trigonal AuPd2Te6 [P-31m] by vdW-DF3-opt1 -> N(E) within ~0.2 eV of EF 0.551 states/eV per atom